Tm3RhGe2 (No. 62) by DFT (r2SCAN) -> E_form -1.00 eV atom⁻¹